Simulation summary

Calculations on C15 TiCr$_{2}$ with hybrid DFT (HSE06) yield a density of states within about 0.4 eV of the Fermi level of 0.392 states/eV per atom.

Calculations on cubic PbTe$_{2}$ in Pa$\bar{3}$, No. 205 with HSEsol yield a theoretical band gap of 0.7 eV.

With DFT (r2SCAN), we obtain for monoclinic LuHOSe in P2$_{1}$/m, No. 11 a volume of 16 Å³ per atom.

Calculations on the (110) surface of tetragonal TaNiAl$_{2}$ in P4/mmm, No. 123 (6.0 Å film) with hybrid DFT (HSE06) (remark: doubtful: it includes the strain energy of another functional's geometry) yield a surface energy of 2.1 J/m².

With DD-r2SCANH, we obtain for O substituting for N (site 3 of 8) in Sc3InAl4N8 in Pm (6.25% O) (remark: doubtful: the moment doesn't fit the electron count, so bands are partly filled on this k-mesh) a theoretical widest gap near the Fermi level of 2.315 eV, a theoretical gap between filled and empty levels of 0.000 eV, a net spin moment of the cell of 0.500 μB and a largest spin moment on one atom of 0.146 μB.

Calculations on the (11-20) surface of SrUO4 in R-3m (5.8 Å film) with DFT (r2SCAN) yield an electron affinity of 2.9 eV.

With PET-OMat-S (machine-learned potential), we obtain for rhombohedral PdAu$_{2}$ in R$\bar{3}$m, No. 166 a formation energy of -0.1 eV per atom.

Calculations on a neutral C monovacancy (site 4 of 6) in trigonal TiHf$_{4}$NbC$_{6}$ in P3m1, No. 156 (48-atom cell) with r2SCAN+SOC yield a density of states within about 0.4 eV of the Fermi level of 0.204 states/eV per atom.